Formula, Symmetry, Case, Method, Enthalpy relative to the R32 phase [meV per atom]
Si1 Ti5, P-62m, at 5 GPa, RPA@r2SCAN, 39.25